S at the Σ19 (331)[1-10] symmetric tilt grain boundary in fcc Cu, areal solute density 0.9 atoms/nm²
functional: GGA-PBEsol
remark: the same calculation in r2SCAN missed its lab check
segregation energy at the most stable site, relative to the most stable site in bulk Cu (negative = bound): -0.63 eV